Calculated properties

Task: estimate the SevenNet-l3i5 (machine-learned potential) result for a neutral Mn-on-W antisite defect in cubic AlFeMnW (No. 216) (32-atom cell, μ_i = μ_i(pure element)).
Answer: formation energy 0.6 eV

Task: estimate the r²SCAN result for a neutral Ge-site vacancy (site 1 of 4) in orthorhombic FeLa2Ge4 (No. 38) (35-atom cell, μ_i = μ_i(pure element)) (remark: doubtful).
Answer: formation energy 1.4 eV

Task: estimate the PBEsol result for a neutral Co-on-Si antisite defect in orthorhombic Ni3CoSi8 (No. 69) (24-atom cell, μ_i = μ_i(pure element)).
Answer: formation energy 0.8 eV

Q: What does LDA give for a neutral Sn-on-Rh antisite defect (site 2 of 3) in tetragonal BiSn3Rh4Sr2 (No. 115) (30-atom cell, μ_i = μ_i(pure element)) (remark: doubtful: it includes the strain energy of another functional's geometry)?
A: The formation energy is 0.7 eV.

Task: estimate the PBEsol result for a neutral In-site vacancy (site 1 of 2) in hexagonal In6YLa (No. 187) (24-atom cell, μ_i = μ_i(pure element)).
Answer: formation energy 1.3 eV

Q: What does HSE06 give for a neutral Ga-site vacancy in tetragonal BiGaCo2Nb2 (No. 122) (24-atom cell, μ_i = μ_i(pure element)) (remark: doubtful: it includes the strain energy of another functional's geometry)?
A: The formation energy is 5.6 eV.

Q: What does PBEsol give for a neutral Sb-on-P antisite (site 2 of 3) in InAlPSb (Pmm2) (24-atom cell, from the pure elements)?
A: The formation energy is 0.7 eV.

Task: estimate the r²SCAN result for neutral interstitial Bi in rhombohedral BiSc6O12 (No. 148) (38-atom cell, μ_i = μ_i(pure element)) (remark: doubtful).
Answer: formation energy 0.4 eV

Task: estimate the PBEsol result for a neutral Pt-on-Ir antisite in Mg3Ir2PtIn3 (P-62m) (27-atom cell, from the pure elements).
Answer: formation energy -0.9 eV

Task: estimate the r2SCAN+SOC result for a neutral Ag-site vacancy (site 3 of 6) in tetragonal BiIn4Ag15 (No. 123) (40-atom cell, μ_i = μ_i(pure element)) (remark: doubtful: it includes the strain energy of another functional's geometry).
Answer: formation energy 0.6 eV

Q: What does PBEsol give for a neutral vanadium-on-Mn antisite defect in triclinic V2Mn2O7 (No. 2) (66-atom cell, μ_i = μ_i(pure element))?
A: The formation energy is -1.3 eV.

Q: What does HSE06 give for a neutral Al-site vacancy (site 1 of 4) in tetragonal Al7PSb6 (No. 119) (28-atom cell, μ_i = μ_i(pure element)) (remark: doubtful: it includes the strain energy of another functional's geometry)?
A: The formation energy is 3.3 eV.

Q: What does HSE06+D3(BJ) give for a neutral Pt-site vacancy (site 2 of 3) in monoclinic PdPt5Te12 (No. 12) (36-atom cell, μ_i = μ_i(pure element)) (remark: doubtful: it includes the strain energy of another functional's geometry)?
A: The formation energy is 3.0 eV.

Task: estimate the vdW-DF2 result for a neutral Sb-on-As antisite defect (site 2 of 3) in triclinic ordered Ga0.5Al0.5As0.5Sb0.5 (No. 1) (36-atom cell, μ_i = μ_i(pure element)) (remark: doubtful: it includes the strain energy of another functional's geometry).
Answer: formation energy 0.9 eV

Q: What does PBEsol give for a neutral N-site vacancy in aureolin (CoK3N6O12) (44-atom cell, μ_i = μ_i(pure element))?
A: The formation energy is 1.4 eV.

Q: What does HSE06 give for a neutral Cd-site vacancy (site 1 of 3) in monoclinic SnCd3Pb4Se8 (No. 6) (32-atom cell, μ_i = μ_i(pure element))?
A: The formation energy is 1.2 eV.

Task: estimate the PET-OMat-S (machine-learned potential) result for a neutral Ge-on-Co antisite defect in tetragonal CoIrTiGe (No. 119) (32-atom cell, μ_i = μ_i(pure element)).
Answer: formation energy 1.9 eV

Task: estimate the rVV10 result for a neutral Te-site vacancy (site 1 of 3) in monoclinic Ta2PdTe6 (No. 12) (27-atom cell, μ_i = μ_i(pure element)).
Answer: formation energy 2.3 eV

Q: What does optB88-vdW give for a neutral Se-on-Te antisite defect in orthorhombic Zn2CdSeTe2 (No. 21) (24-atom cell, μ_i = μ_i(pure element)) (remark: doubtful: it includes the strain energy of another functional's geometry)?
A: The formation energy is -0.6 eV.

Q: What does SevenNet-l3i5 (machine-learned potential) give for a neutral Si vacancy (site 3 of 7) in orthorhombic Si (No. 17) (72-atom cell, μ_i = μ_i(pure element))?
A: The formation energy is 2.2 eV.

Task: estimate the vdW-DF-cx result for a neutral Cu-site vacancy (site 3 of 3) in orthorhombic Al8Cu3Ru (No. 21) (36-atom cell, μ_i = μ_i(pure element)) (remark: doubtful: it includes the strain energy of another functional's geometry).
Answer: formation energy 1.2 eV

Task: estimate the PET-OMAD-S (machine-learned potential) result for a neutral Ge vacancy (site 4 of 7) in SnGe7SeTe7 (P1) (32-atom cell, from the pure elements).
Answer: formation energy 0.2 eV

Q: What does MACE-MPA-0 (machine-learned potential) give for a neutral Ti-site vacancy in rhombohedral Ta5TiC3 (No. 146) (36-atom cell, μ_i = μ_i(pure element))?
A: The formation energy is 4.5 eV.

Q: What does r2SCAN+rVV10 give for a neutral O vacancy (site 5 of 8) in TiGeO4 (Cm) (36-atom cell, from the pure elements)?
A: The formation energy is 5.4 eV.

Q: What does PBEsol give for a neutral Mg-site vacancy in monoclinic In9Mg2Sr3 (No. 12) (28-atom cell, μ_i = μ_i(pure element))?
A: The formation energy is 0.6 eV.

Task: estimate the MS2 result for a neutral Hf-site vacancy in tetragonal HfSiS (No. 129) (24-atom cell, μ_i = μ_i(pure element)) (remark: doubtful: it includes the strain energy of another functional's geometry).
Answer: formation energy 4.1 eV

Task: estimate the rev-vdW-DF2 result for a neutral Pt-on-Au antisite defect in tetragonal AuPtCa2N (No. 123) (30-atom cell, μ_i = μ_i(pure element)) (remark: doubtful: it includes the strain energy of another functional's geometry).
Answer: formation energy 0.1 eV

Task: estimate the SCAN+rVV10 result for neutral H in an interstitial position in rhombohedral CrInO3 (No. 148) (40-atom cell, μ_i = μ_i(pure element)) (remark: doubtful: it includes the strain energy of another functional's geometry).
Answer: formation energy 2.0 eV

Task: estimate the r²SCAN result for a neutral Ca-on-Au antisite in Ca2Pd3Au (R-3m) (24-atom cell, from the pure elements).
Answer: formation energy 1.5 eV

Q: What does rMS-RPBEl give for a neutral Cs-site vacancy in tetragonal Bi2Lu2Cs2S (No. 139) (35-atom cell, μ_i = μ_i(pure element)) (remark: doubtful: it includes the strain energy of another functional's geometry)?
A: The formation energy is 1.3 eV.

Task: estimate the r2SCAN+D4 result for a neutral N vacancy (site 3 of 3) in Ga6N3P2As (Pm) (24-atom cell, from the pure elements).
Answer: formation energy 2.4 eV

Q: What does r²SCAN give for a neutral Ti-site vacancy (site 1 of 2) in hexagonal GaCuTi4N2 (No. 187) (32-atom cell, μ_i = μ_i(pure element))?
A: The formation energy is 3.5 eV.